Compound, System, Theory, Remark, Contribution of the assigned motion to the band [%]
(101) surface of α-cristobalite SiO2 with 4.9 Q³ silanols/nm², "band of the wag of CH2 bonded to two C (one mode per cell) at the reacting site after the step O-H* + Si(nPr)(OMe)3 → O-Si(nPr)(OMe)2* + MeOH, 1.6 nm² surface cell", r2SCAN+rVV10, the product may have lower forms, 66
clean Si(001)-2×1, "band of the wag of NH2 bonded to Si (one mode per cell) at the reacting site after the step NH3(g) → NH2* + H* (at the two atoms of one dimer (bare Si and bare Si)), 2.4 nm² cell", r2SCAN+rVV10, the product may have lower forms, 68